Calculated properties

Rb2Na2PuSe4 (space group C2/m, monoclinic) | r²SCAN+rVV10 | electron density-of-states effective mass: 9.3 mₑ | effective DOS Nc (T = 300 K): 7.1e+20 cm⁻³ | CB1–CB2 separation within the CBM spin channel: 0.05 eV | valence-band hole effective mass: 5.4 mₑ | hole DOS effective mass: 7.1 mₑ | VB effective density of states at room temperature: 4.7e+20 cm⁻³
BiZnO2F (space group P2_1/m, monoclinic) | r²SCAN+rVV10 shifted to the HSE06 gap | direct absorption onset at α = 1 μm⁻¹: 4.69 eV | calculated onset energy in excess of the band gap Eg: 0.27 eV | direct absorption onset at α = 10 μm⁻¹: 4.83 eV | direct-transition absorption coefficient α(589 nm): 0.00 per μm | ideal solar cell efficiency for a 0.5 μm thick absorber with direct absorption only: 0.0 %